DFT results

revTPSS predicts that TiNbCSi (R3m, No. 160) (on the lattice of HfNbCSi) has a DOS near EF (about ±0.2 eV) of 0.765 states/eV per atom and an average band velocity magnitude at EF of 3.251 10⁵ m/s. rev-vdW-DF2 gives Mg2CdCuO4 (P4mm, No. 99) (remark: doubtful) a DOS near EF (about ±0.2 eV) of 0.106 states/eV per atom. DFT-PBEsol gives Ni4SiGe3 (Pm) a DOS near EF (about ±0.2 eV) of 0.283 states/eV per atom. PBEsol+SOC gives TaIrCo2 (P4/mmm, No. 123) (at 15 GPa) a DOS near EF (about ±0.2 eV) of 0.755 states/eV per atom and an average band velocity magnitude at EF of 3.238 10⁵ m/s.